{"formula": "Ca₄MgAg₃", "sg": "P4/mmm", "case": "Oᵢ⁰, relative to the pure elements, supercell of 32 atoms", "xc": "DFT (LDA)", "remark": "doubtful: it includes the strain energy of another functional's geometry", "formation energy E_f [eV]": -5.48}
{"formula": "SrMg₂CrN₄", "sg": "Pmn2₁", "case": "O_N (site 1 of 3), 1/16 substitution", "xc": "r²SCAN+rVV10", "energy of substitution [eV]": -2.83}
{"formula": "Au₇Ag₂", "sg": "P3̄1m", "case": "(0001) facet, film thickness 14.2 Å", "xc": "OFR2", "remark": "doubtful", "E_vac − EF [eV]": 5.01}
{"formula": "CdI2-type calcium diiodide", "xc": "r²SCAN+D3(BJ)-ATM", "atomic volume [A^3/atom]": 40.8}
{"formula": "BaInSb", "sg": "Pnma", "case": "(100) surface, 8.2 Å film", "xc": "DFT-HSE06", "calculated E_gap [eV]": 0.00}
{"formula": "TiTaMoAl", "sg": "P4mm", "case": "(110) surface, 9.2 Å film", "xc": "DFT-HSE06", "E_vac − EF [eV]": 4.92}
{"formula": "Ta₄WRu₃", "sg": "I4/mmm", "case": "Vac_Ru⁰ (14-fold site), relative to the pure elements, supercell of 32 atoms", "xc": "DFT-r2SCAN", "formation energy E_f [eV]": 1.98}
{"formula": "TiPtGa", "sg": "P6₃/mmc", "case": "Ta_Ti, 1/12 substitution", "xc": "r²SCAN-L", "remark": "doubtful: it includes the strain energy of another functional's geometry", "energy of substitution [eV]": 0.86}
{"formula": "Ba2CN2I2", "sg": "C2/m", "case": "neutral C-on-I antisite, 28-atom cell, from the pure elements", "xc": "DFT-r2SCAN", "formation energy E_f [eV]": 7.30}
{"formula": "GaAl2Sb3", "sg": "P2", "case": "neutral Ga vacancy, 24-atom cell, from the pure elements", "xc": "SCAN", "remark": "doubtful: it includes the strain energy of another functional's geometry", "formation energy E_f [eV]": 2.67}
{"formula": "Ca₃Y₃P₃Te₂S", "sg": "Cm", "xc": "AM05", "remark": "doubtful", "electron effective mass m* [mₑ]": 0.31}
{"formula": "LiSnBr₃", "sg": "R3c", "case": "(112̄0) facet, film thickness 10.8 Å", "xc": "DFT-PBEsol", "E_surf [J/m²]": 0.18}
{"formula": "ScAuIn5", "sg": "P4/mmm", "case": "Hg substituting for In (11-fold site), 1 in 20", "xc": "PET-OMat-S (machine-learned potential)", "energy of substitution [eV]": -0.01}
{"formula": "Ca₄PdO₆", "sg": "R3̄c", "case": "Mg_Ca (6-fold site), 1/16 substitution", "xc": "DFT-PBEsol", "energy of substitution [eV]": 0.68}
{"formula": "ScBiFe₂O₆", "sg": "Amm2", "case": "Sc_Fe⁰, 30-atom simulation cell", "xc": "TASK", "remark": "not the ground state", "net spin magnetisation per cell [μ_B]": 25, "largest local magnetic moment (spin contribution) [μ_B]": 4.146}
{"formula": "Zr2WMoC4", "sg": "P2/m", "xc": "HISS", "density of states N(E) averaged over approximately EF ± 0.4 eV [states/eV per atom]": 0.229}